DFT results

single titanium adatom at a close-packed step of Ag(100)
functional: transition-state theory on r²SCAN+rVV10
remark: this method missed its lab check on barriers; the adatom is metastable, as it's lower once it enters or rearranges the surface
rate per path of descending the step by a hop (25 °C): 0.016 s⁻¹
rate per path of descending the step by a hop (100 °C): 13 s⁻¹
rate per path of descending the step by a hop (250 °C): 28000 s⁻¹
rate per path of descending the step by a hop (400 °C): 2e+06 s⁻¹